Simulation summary

Q: What does ωB97M-V//ωB97X-D3(BJ) give for gaseous Ti(NMe2)2(OH) (name: bis(dimethylamido)(hydroxo)titanium) (remark: a ground state's spin is unsure; spin-contaminated)?
A: The residual weight of the relaxed anion's extra-electron orbital after projecting out the occupied free-atom shells is 4 %.